Computed values

Na3Dy3SnSe8 (space group R-3m) by HSE06 (remark: 4f levels left out) -> computed direct band gap 0.83 eV
NaMgIn2Br5 (space group Cmc21) by r2SCAN+rVV10 -> computed direct band gap 2.29 eV
BeH3K (space group No. 14) by HSE06 -> computed direct band gap 5.48 eV, computed band gap with SOC 5.31 eV
Al5O12Sc3 (space group No. 230) by HSE06 -> computed direct band gap 5.87 eV, computed band gap with SOC 5.84 eV